Simulation summary

Crystal & Space group & System & Functional & Result \\
\hline
carbon & Fd$\bar{3}$m, cubic & nitrogen–magnesium defect pair (N$_\text{C}$–Mg$_\text{C}$), charge +1, spin 1, about C3v symmetry, nucleus: C with 3 C at 1.48 to 1.49 Å and 1 Mg at 1.87 Å, with the most spin, mean of 3 alike & PBEsol on HSE06 geometries & carbon-13 contact hyperfine coupling 17.0 MHz; ¹³C anisotropic hyperfine parameter b (A∥ = a + 2b) 21.3 MHz; integrated spin magnetization in the atom's Voronoi volume 0.347 electrons \\
3C-silicon carbide & - & beryllium on the silicon site (Be$_\text{Si}$), 3C polytype, charge -1, spin 1/2, about C3v symmetry, nucleus: C with 4 Si at 1.88 to 1.90 Å, 2.95 Å from the atom with the most spin, mean of 3 alike & HSE06 hybrid DFT & carbon-13 contact hyperfine coupling 14.4 MHz; ¹³C anisotropic hyperfine parameter b (A∥ = a + 2b) 4.86 MHz; integrated spin magnetization in the atom's Voronoi volume 0.044 electrons; N$_{s}$↑ − N$_{s}$↓ in the atom's PAW sphere 0.003 electrons; p-orbital spin population in the atom's PAW sphere 0.026 electrons \\